Computed values

With r²SCAN+rVV10, we obtain for an inhibitor layer of HCOOH (bound by HCOOH + OH* → CHO2* + H2O) on amorphous SiO₂ with a methylated surface, used as a model of SiOCH, having 2.8 Si-CH₃ and 1.4 OH per square nanometer (0.7 molecules per nm² in a 1.45 nm² surface cell) (remark: one patch of a glass that a learned potential made; the slab may have a lower form) a mean O-Si bond length to the surface of 1.67 Å, a mean Bader charge of the largest adsorbed fragment of a molecule of -0.85 e and a dipole moment change per cell with respect to the uninhibited surface (positive end outward = positive) of 0.17 e Å.